| crystal | space group | case | functional | remark | result |
|---|---|---|---|---|---|
| triclinic Ge4Se3S | P-1 | titanium atom occupying a germanium lattice site (TiGe), ordered alloy, Wyckoff 2i, site coordination 1 S + 2 Se, d_avg = 2.53 Å | DD-RSH-CAM | - | nearest-neighbour distance dNN of Ti (neighbour: S), charge +1 2.40 Å; titanium displacement from the lattice site in the +1 charge state 0.53 Å; nearest-neighbour distance dNN of Ti (neighbour: S), charge 0 2.54 Å; titanium displacement from the lattice site in the 0 charge state 0.53 Å |
| triclinic Ge4SeS3 | P-1 | titanium atom occupying a germanium lattice site (TiGe), chemically ordered alloy, 2i site, 3 S neighbors, mean bond length 2.44 Å | DD-RSH-CAM | this charge state isn't settled | nearest-neighbour distance dNN of Ti (neighbour: S), charge +1 2.41 Å; titanium displacement from the lattice site in the +1 charge state 0.61 Å; nearest-neighbour distance dNN of Ti (neighbour: S), charge 0 2.53 Å; titanium displacement from the lattice site in the 0 charge state 0.60 Å; nearest-neighbour distance dNN of Ti (neighbour: S), charge -2 2.50 Å; titanium displacement from the lattice site in the -2 charge state 0.72 Å |